interstitial O near the interface of orthorhombic Hf0.5Zr0.5O2(100) on amorphous Al2O3, 0.6 Å into the orthorhombic Hf0.5Zr0.5O2 from interface 1, bonded to 1 Al + 1 Hf + 1 O + 1 Zr at charge +2, bonded to 1 Al + 1 Hf + 1 Zr at charge -2 by HISS (remark: one site in one model; a metastable level in HSE06; the same calculation in HSE06 missed its lab check) -> ε(+1/0) − E_VBM (orthorhombic Hf0.5Zr0.5O2) 1.35 eV